First-principles data

When a Fe-on-Co substitution (next to 2 Co, 6 Ni and 4 Pt) in Co-Pt-Ni compound Co3Pt2Ni3 [No. 115] (1 in 12) is calculated with r2SCAN, the density of states within about 0.4 eV of the Fermi energy is 0.816 states/eV per atom, the spin polarization around the Fermi energy is -66.37 %, the total spin magnetic moment of the cell is 37.19 μ_B and the maximum site-projected spin moment is 3.177 μ_B.
We ran PBEsol on Zr3CoRh2Cu3Si6 [No. 22] and found that its density of states within about 0.4 eV of the Fermi energy is 0.542 states/eV per atom and its mixing energy relative to ZrRhCuSi2 and ZrCoCuSi2 in the I-4m2 structure is 2.785 meV/atom.
We ran r2SCAN on Fe substituting for Ni (next to 2 In, 8 Ni and 2 Sn) in Ni6InSn [P4/mmm] (1 in 24) and found that its density of states within about 0.4 eV of the Fermi energy is 0.672 states/eV per atom, its spin polarization around the Fermi energy is -38.24 %, its total spin magnetic moment of the cell is 7.049 μ_B and its maximum site-projected spin moment is 3.076 μ_B.
When a Mo-on-Cr substitution in Nb-Cr-Fe compound Nb2CrFe3 [No. 166] (1 in 4) is calculated with HSE06, the density of states within about 0.4 eV of the Fermi energy is 0.833 states/eV per atom.
When a Si-on-Sb substitution (site 1 of 3) in Sr2Ni3AuSb4 (strontium nickel gold antimonide) [No. 21] (1 in 12) is calculated with MS-B86bl, the density of states within about 0.4 eV of the Fermi energy is 0.491 states/eV per atom.
When a neutral Fe monovacancy (site 3 of 6) in Mn-Fe-Ga compound MnFe14Ga [No. 65] (32-atom cell) is calculated with mBEEF, the density of states within about 0.4 eV of the Fermi energy is 0.868 states/eV per atom, the spin polarization around the Fermi energy is -56.93 %, the total spin magnetic moment of the cell is 77.59 μ_B and the maximum site-projected spin moment is 3.529 μ_B.
We ran PBEsol+SOC on CoSeS [P213] and found that its density of states within about 0.4 eV of the Fermi energy is 0.763 states/eV per atom.
When W2Rh9Zn [P4/mmm] is calculated with r²SCAN+SOC, the density of states within about 0.4 eV of the Fermi energy is 0.723 states/eV per atom.